Compound & Space group & System & Method & Result \\
\hline
ZrTaAlC & P-3m1 & neutral Zr monovacancy (VZr), 32 atoms per supercell, pure elements as reference & PET-MAD-S 1.6 (machine-learned potential) & energy of formation 4.95 eV \\
TaWSe$_4$ & P-6m2 & Bi on the Se site (BiSe) (next to 3 Ta), 6.25% Bi substitution & PBE+D3(BJ) & unit-cell edge length a 3.326 Å; c 13.11 Å; mean dopant–neighbour distance over the 3 closest atoms 3.002 Å; lattice volume change on a per-atom basis 2.209 % \\
Nb$_6$AlSiC$_4$ & P-6m2 & Zn on the Al site (ZnAl), 1 out of 4 & GGA-PBE & unit-cell edge length a 3.134 Å; c 18.74 Å; mean dopant–neighbour distance over the 12 closest atoms 3.013 Å; lattice volume change on a per-atom basis -0.016 % \\
CaMg$_5$W$_2$O$_{12}$ & P-1 & - & HSE06@PBE & calculated E$_{gap}$ 4.55 eV \\
ordered ZnTe$_{0.5}$Se$_{0.25}$S$_{0.25}$ & P-42m & - & GGA-PBE & longitudinal sound speed in the polycrystalline material 4.141 km/s; polycrystalline transverse sound velocity 2.266 km/s; Debye temperature from elastic constants 254.6 K \\
AgPAsI & Pmm2 & S on the As site (SAs), 1 out of 8 & GGA-PBEsol & mean density of states in a window of roughly ±0.4 eV centred on E$_F$ 0.310 states/eV per atom \\
4H-Ge & - & (10-10) surface, slab thickness 6.9 Å, H-passivated & DFT-LDA & E$_{vac}$ − E$_{VBM}$ 4.46 eV \\
ordered Si$_{0.5}$Ge$_{0.25}$Sn$_{0.25}$ & P3m1 & neutral Si monovacancy (VSi) (next to 1 Si and 3 Sn), 36 atoms per supercell, pure elements as reference & RPBE & energy of formation 1.26 eV \\